Calculated properties

At the PBEsol level, BiSi15 in P1 (middle dopant–dopant configuration) (remark: doubtful: the reference from which the result counts may be unsound) shows an E(pair) − E(isolated defects) of 0.319 eV.
According to MACE-MPA-0 (machine-learned potential), Si7Sb in R-3m (long dopant–dopant distance) has an E(pair) − E(isolated defects) of 0.116 eV.
According to LDA, Sn3Si15Ge16Sb2 in Cm (closely spaced impurity pair) (remark: doubtful: it includes the strain energy of another functional's geometry) has an E(pair) − E(isolated defects) of -0.007 eV.
According to PBE+D3(BJ), Zr2Mo2S7Br in P3m1 (middle dopant–dopant configuration) has an E(pair) − E(isolated defects) of 1.167 eV.
According to SevenNet-l3i5 (machine-learned potential), Hf9Si9C16P2 in Cm (closely spaced impurity pair) has an E(pair) − E(isolated defects) of 2.877 eV.
According to r²SCAN, Si7P in R-3m (closely spaced impurity pair) (remark: doubtful) has an E(pair) − E(isolated defects) of 0.018 eV.
According to PBEsol, Ga2Al6SiN7 in Pm (long dopant–dopant distance) has an E(pair) − E(isolated defects) of -0.958 eV.
At the AM05 level, Ge15P in Fmm2 (middle dopant–dopant configuration) (remark: doubtful: it includes the strain energy of another functional's geometry) shows an E(pair) − E(isolated defects) of -0.028 eV.